Calculated properties

Ga2B3N3As2 (space group Cm); WC (remark: doubtful: it includes the strain energy of another functional's geometry); ΔHf: -0.24 eV/atom
V2Sc2GeSi (space group P4mm, #99); DFT (PBEsol); ΔHf: -0.67 eV/atom